Simulation summary

| compound | space group | case | method | remark | ⁶⁷Zn electric quadrupole coupling e²qQ/h [MHz] | N↑ − N↓ in the atom's Voronoi cell [electrons] |
|---|---|---|---|---|---|---|
| ZnO | - | As-on-Zn substitution (As_Zn), charge +2, spin 1/2, about C3v symmetry, nucleus: Zn with 4 O at 1.96 to 2.03 Å, 5.13 Å from the atom with the most spin | PBEsol on HSE06 geometries | this charge is never the stable one | 10.5 | 0.003 |
| InGaZnO4 | P2/m, #10 | Li-on-Zn substitution (Li_Zn), Ga and Zn ordered in rows, charge 0, spin 1/2, about C1 symmetry, nucleus: Zn with 4 O at 1.97 to 2.03 Å, 2.03 Å from the atom with the most spin | PBEsol on HSE06 geometries | - | 9.59 | 0.013 |